Simulation summary

Calculations on a 2D sheet of Co1 F12 Sb2 [P-1] (1L nanosheet) with r2SCAN yield a CBM depth below vacuum of 6.37 eV.
Calculations on the (010) surface of Ga3NPSb [Cm] (7.5 Å film) with HSE06 yield a CBM depth below vacuum of 3.48 eV.
Calculations on a neutral fluorine monovacancy in F3 Rh1 [Fd-3m] (F-rich limit, 32-atom supercell) with BEEF-vdW (remark: doubtful: it includes the strain energy of another functional's geometry) yield a formation energy E_f of 3.71 eV.
Calculations on the (110) surface of Cd2OSe [Cmc21] (7.2 Å film) with HSEsol (remark: doubtful: the cells may differ in a second way, such as a distortion that only some of them made, so their differences needn't come from the stated change) yield a computed VBM–CBM gap of 2.11 eV.
With LDA, we obtain for an indium substitutional on iron in cubic perovskite SrFeO3 (1 out of 7) (remark: doubtful: it includes the strain energy of another functional's geometry) a substitutional energy of 1.41 eV.
Calculations on As1 Ca1 Li1 (001) [Pnma] (7.8 Å thin film) with PBEsol yield a γ_surf of 0.88 J/m².
With PET-OMat-S (machine-learned potential), we obtain for Al3 Ba1 Cu6 Eu2 [C2/m] a volume of 21.0 Å³ per atom.
With PBEsol, we obtain for a zinc substitutional on aluminum in Al2 C1 [P63/mmc] (1 out of 36) an electronic density of states near the Fermi level (within about 0.4 eV) of 0.086 states/eV per atom.
Calculations on a neutral actinium interstitial in Ac1 Br1 O1 [P4/nmm] (simulation box of 24 atoms) with mTASK yield a net spin magnetisation per cell of 1 Bohr magnetons and a largest single-site spin moment (m_max) of 0.275 Bohr magnetons.
With PET-MAD-S 1.6 (machine-learned potential), we obtain for Rh5 W1 [Amm2] an enthalpy of formation of -0.11 eV per atom.
Calculations on Ba2Al [C2/m] with HSE06 (remark: doubtful: it includes the strain energy of another functional's geometry) yield an enthalpy of formation of -0.13 eV per atom.
Calculations on an iridium substitutional on cobalt in Co1 Hf1 Ru1 Sc1 [F-43m] (1 out of 8) with r2SCAN (remark: doubtful: the cells may be in different spin or electronic states, so their differences needn't come from the stated change) yield an electronic density of states near the Fermi level (within about 0.4 eV) of 0.360 states/eV per atom and a net spin magnetisation per cell of 3.058 Bohr magnetons.